Computed values

Formula & Symmetry & Theory & Bulk modulus [GPa] & observed \\
\hline
In2SiGeO7 & Cm & SevenNet-l3i5+D3(BJ) (machine-learned potential) & 129 & - \\
ordered Sc0.5In0.5N & P2/m & PET-MAD-S 1.6 (machine-learned potential) & 193 & - \\
Sn2Cu3Ag3 & Pmm2 & MACE-MPA-0 (machine-learned potential) & 79 & - \\
Al2InScO6 & P-3m1 & SevenNet-l3i5 (machine-learned potential) & 186 & - \\
PbCsBrCl2 perovskite & P4/mmm & PET-OMAD-S (machine-learned potential) & 22 & - \\
Cu & Fm-3m & EAM (force field) & 139 & bulk modulus = 133 GPa (298 K) \\
WC-type TaC & - & PET-OMAD-S (machine-learned potential) & 270 & TaC (Fm-3m): bulk modulus = 330 GPa (298 K, isothermal) \\
Mo4S5TeSe2 & Pm & PET-MAD-S 1.6+D3(BJ) (machine-learned potential) & 46 & - \\
La2B4O8BrCl & P1 & MACE-MPA-0 (machine-learned potential) & 62 & - \\
PbSb2O6 & P-31m & SevenNet-0 (machine-learned potential) & 87 & - \\
ordered In0.8Ga0.2Sb & Cm & PBE & 38 & - \\
ordered Lu2Mg0.5Hg0.5S4 & F-43m & SevenNet-l3i5 (machine-learned potential) & 65 & - \\
ordered Cs0.75K0.25Cl & Pm-3m & PET-MAD-S 1.6 (machine-learned potential) & 15 & - \\
Nb2ZrCN2 & Immm & PBEsol & 291 & - \\
AlAs & - & PBEsol & 72 & bulk modulus = 78 GPa (cubic) \\
FeCo6 & R-3m & MEAM (force field) & 202 & - \\